Crystal, Symmetry, Theory, Result, observed
N₂O₃Zr₃, Cm, r²SCAN, pressure derivative of the band gap 5.7 meV/GPa; calculated hydrostatic deformation potential of the gap (dE_g/dlnV) -1.04 eV; calculated hydrostatic deformation potential of the lowest direct gap (dE/d ln V) -1.09 eV; inverse volume compressibility 184 GPa, -
B-type Sc2O3, C2/m, r²SCAN, pressure derivative of the band gap 7.9 meV/GPa; calculated hydrostatic deformation potential of the gap (dE_g/dlnV) -1.48 eV; calculated hydrostatic deformation potential of the lowest direct gap (dE/d ln V) -2.09 eV; inverse volume compressibility 188 GPa, Sc2O3 (Ia-3): bulk modulus 154 GPa
GaSe₄Te₄V₄, F4̄3m, r²SCAN, pressure derivative of the band gap 9.2 meV/GPa; calculated hydrostatic deformation potential of the gap (dE_g/dlnV) -0.48 eV; slope of ln(magnetic moment) vs. ln(volume) 0.47; inverse volume compressibility 52.2 GPa, -
BBiS₄Sr, C2/m, r²SCAN+rVV10, pressure derivative of the band gap -113 meV/GPa; calculated hydrostatic deformation potential of the gap (dE_g/dlnV) 3.69 eV; calculated hydrostatic deformation potential of the lowest direct gap (dE/d ln V) 2.90 eV; inverse volume compressibility 32.6 GPa, -